Simulation summary

Task: estimate the rev-vdW-DF2 result for cyclo[C(CH3)(SiH3)CHCHCHCH] adsorbed on Si-terminated HfSi(210) (axes b < c < a).
Answer: longest silicon-hydrogen bond length in the adsorbate 1.66 angstrom

Q: What does rev-vdW-DF2 give for adsorbed CH3OH on Al-terminated Ni2Al3(10-11) (remark: this method missed its lab check on binding energies)?
A: The ΔG_ads (harmonic approximation, 200 °C, 10 Pa) is 0.25 eV, the ΔG_ads (harmonic approximation, 300 °C, 10 Pa) is 0.48 eV and the ΔG_ads (harmonic approximation, 400 °C, 10 Pa) is 0.71 eV.

Q: What does ωB97M-V/SMD//B3LYP-D4 give for the NH3-aided aqueous reaction of water with the SiGe model cluster SiH2(OH)-GeH3 that breaks the Si–Ge bond (3 additional explicit water molecules, 1 M etchant, associative mechanism) (remark: this method missed its lab check)?
A: The electronic energy ΔE of the product complex referenced to the free reactants is -119.2 kJ mol⁻¹.

Task: estimate the LC-ωPBE-D3(BJ)/SMD//B3LYP-D4 result for the aqueous oxidation of the Si-H bond of Si(SiH3)2(OH)-H (a cluster model of silicon) by H2O2 with F⁻ (3 extra waters included explicitly, relative to the preassociated etchant at 1 M, multistep oxidation path) (remark: this method missed its lab check).
Answer: Gibbs free energy barrier at 25 °C (largest rise from the reactants or any preceding minimum) 116.1 kJ mol⁻¹ and log₁₀(k_TST/s⁻¹) per bond (25 °C, [preassociated etchant] = 1 M) -7.5

Task: estimate the transition-state theory on PBEsol with r²SCAN+rVV10's prefactor result for a single P atom adsorbed on Au(111) (remark: the same calculation in r2SCAN+rVV10 missed its lab check on barriers).
Answer: surface-diffusion hop rate per path, lowest-barrier direction, 25 °C 2.2e+06 s⁻¹, surface-diffusion hop rate per path, lowest-barrier direction, 100 °C 4.3e+07 s⁻¹, surface-diffusion hop rate per path, lowest-barrier direction, 250 °C 1.3e+09 s⁻¹ and surface-diffusion hop rate per path, lowest-barrier direction, 400 °C 8.5e+09 s⁻¹

Task: estimate the DFT-r2SCAN result for Ag diffusion along the Cu(111)/Si-terminated 3C-SiC(111) coincidence interface (near-coincidence 13:9 cell, rotated through 13.9°, SiC layer under -1.4% and -1.4% in-plane strain) (remark: this method missed its lab check; an idealized interface).
Answer: activation enthalpy of diffusion in the [-101] direction, including any defect formation enthalpy 1.55 eV, activation enthalpy of diffusion in the [1-21] direction, including any defect formation enthalpy 1.55 eV, activation energy in the easiest direction minus the bulk value -0.25 eV and ΔQ + E_seg for the direction of lowest activation energy, with ΔQ = Qgb − Q_bulk -0.33 eV

Task: estimate the r²SCAN+rVV10 result for the band of the rock of CH3 bonded to C (the 3rd highest in wavenumber of 3 such; 4 modes per cell) at the reacting site after the step ZnEt2 → ZnEt* + Et* on bare iridium (111) substrate (1.0 nm² supercell) (remark: such values missed their lab check in r2SCAN+rVV10; noisy force constants; the product may have lower forms).
Answer: lower end of the band's harmonic frequency range 906 cm^-1 and upper end of the band's harmonic frequency range 948 cm^-1

Q: What does PBEsol ΔSCF on r²SCAN+rVV10 geometries give for an N atom (bonded to 2 C and Ta, and to Hf of the surface; N-C 1.49 Å, N-Ta 2.08 Å, N-surface Hf 2.36 Å) of intact adsorbed Ta(NMe2)5 on fluorinated monoclinic HfO2(-111) surface (18.3 F/nm²) (θ = 0.76 nm⁻²) (remark: not checked against measurements; the surface is metastable, as it has a lower form; a bond of the surface opens)?
A: The N 1s binding energy shift with respect to N bonded to 2 C and Ta in gaseous pentakis(dimethylamido)tantalum, average of 5 such atoms is 3.35 eV.

Task: estimate the RPBE result for diffusion of the interstitial O along the coincidence interface of NiAl(110) with Ru(0001) (matched at 8:15 surface cells, rotated by 30°, Ru strained by -0.2% and -2.2%) (remark: the same calculation in r2SCAN missed its lab check; an idealized interface).
Answer: migration barrier Em, [001] direction 0.59 eV, migration barrier Em, [1-10] direction 0.48 eV, lowest-direction migration energy relative to bulk 0.39 eV and migration barrier in the easiest direction minus the bulk's, plus the segregation energy -0.24 eV

Q: What does DFT-r2SCAN give for V_Si near the interface of coherently strained Si on Si0.75Ge0.25(001) (2.1 Å into the Si0.75Ge0.25 from interface 1, at a site bonded to 4 Si, Fermi level at the VBM of Si0.75Ge0.25, against Si) (remark: one site in one model; not checked against measurements)?
A: The E_form(q = -2) is 4.77 eV.

Q: What does r²SCAN-D4//ωB97X-D3(BJ) give for the gas-phase dissociative electron attachment e⁻ + SbMe2(OiPr) → SbMe2⁻ + OiPr (remark: not checked against measurements)?
A: The Eth (thermochemical, 0 K) is 2.09 eV.

Task: estimate the PBEsol ΔSCF on HSE06 geometries result for a Zn atom (bonded to 4 O at 2.00 to 2.05 Å; bonded to the added O; 5.9 Å into the amorphous InGa3Zn2O8 from the interface) at interstitial O (charge -2; 6.5 Å into the amorphous InGa3Zn2O8 from the interface) in a stack of amorphous Al2O3 on amorphous InGa3Zn2O8 (remark: atoms' shifts narrowly missed their lab check; one small model of the interface; includes a wider rearrangement of the stack; atoms move off their sites).
Answer: defect-induced shift in the Zn 2p binding energy of the same atom -0.33 eV, Zn 2p chemical shift due to initial-state effects, relative to the same atom in the defect-free system -0.36 eV and final-state contribution to the Zn 2p core-level shift relative to the same atom without the defect 0.03 eV

Q: What does DFT-r2SCAN give for a vacancy on the carbon sublattice adjacent to vanadium at the silicon position in 4H-carborundum (hexagonal (h) C site and quasicubic (k) Si site, spin moment 0 μB (q = -1) and 1 μB (q = -2), metastable at q = -1) (remark: may be a broken-symmetry spin state)?
A: The mass-weighted atomic displacement between the relaxed -1 and -2 charge states is 1.11 amu^½ Å and the largest single-atom relaxation between charge states -1 and -2 is 0.12 angstrom.

Task: estimate the DD-PBE0 on HSE06 geometries result for the Zn_Sn-Ta_Sn complex in rutile tin(IV) oxide (charge 0, spin 1/2, about Cs symmetry, nucleus: Zn with 5 O at 2.01 to 2.27 Å, part of the defect, 2.27 Å from the atom with the most spin) (remark: the isotropic part lacks core polarization).
Answer: ⁶⁷Zn Fermi contact parameter a -5.01 MHz and ⁶⁷Zn anisotropic hyperfine constant b (A∥ = a + 2b) -0.19 MHz

Q: What does r²SCAN-D4//ωB97X-D3(BJ) give for the reaction of Al(CH3)ClI with HI to form AlClI2 and CH4 in the gas phase (remark: the same calculation in ωB97M-V missed its lab check on activation energies)?
A: The Δ‡H at 298 K (singlet PES, referenced to separated reactants) is 3.0 kJ mol⁻¹.

Q: What does r²SCAN+rVV10//rev-vdW-DF2 give for the reaction SiH4* → SiH3* + H* on Co/Si-terminated CoSi(100) precovered with 3.4 CO per nm² (1.17 nm² cell) (remark: not checked against measurements; it may split as it lands; the slab's lower magnetic state isn't used)?
A: The reaction energy at infinite separation of the adsorbed species is -0.31 eV.